First-principles data

| Formula | Symmetry | Theory | Remark | Net moment [μB per atom] |
|---|---|---|---|---|
| Cs2LiAlBr6 | Fm-3m | DFT (r2SCAN) | - | 0.0 |
| LiGeBr3 | R3c | r2SCAN+rVV10 | - | 0.0 |
| Li4MoO5 | Cc | DFT (r2SCAN) | - | 0.0 |
| Ca2MgNi3N3 | Amm2 | DFT (r2SCAN) | the magnetic order is undecided | 0.1 |
| rhombohedral K2Sn2O3 | R-3m | r2SCAN+rVV10 | - | 0.0 |
| Sc2Zr3S7 | P-1 | DFT (PBEsol) | - | 0.0 |
| Sr2AlSbO6 | R-3 | DFT (r2SCAN) | - | 0.0 |
| α-Na3AlH6 | - | r2SCAN+rVV10 | - | 0.0 |
| K2Ta2O5 | P4/mmm | DFT (r2SCAN) | - | 0.0 |
| YGaAl | P-6m2 | r2SCAN+rVV10 | - | 0.0 |
| La2Os3Al | R-3m | DFT (r2SCAN) | the magnetic order is undecided | 0.2 |
| K3Cu3P2 | Cmcm | r2SCAN+rVV10 | - | 0.0 |
| Nb2W | I4/mmm | DFT (PBEsol) | - | 0.0 |
| Ba3SnS4 | R3m | r2SCAN+rVV10 | - | 0.0 |
| TaBe2B2 | I4/mmm | DFT (r2SCAN) | - | 0.0 |
| K2Te2Se | Immm | r2SCAN+rVV10 | - | 0.0 |